First-principles data

Crystal	Symmetry	Theory	E_form [eV atom⁻¹]
rhombohedral Pt₂SiSnTi₂	No. 160	r2SCAN meta-GGA	-0.98